First-principles data

DFT (LDA) gives cerium-doped ZrO2 in the polar Pca2_1 phase, Ce on 6.25% of cation sites (clamped to the polar phase's (111) plane at +1% biaxial strain, in its own lowest orientation, one quasi-random Zr30Ce2O64 cell) (remark: not checked against measurements) a theoretical bandgap energy (counting any defect levels) of 2.11 eV.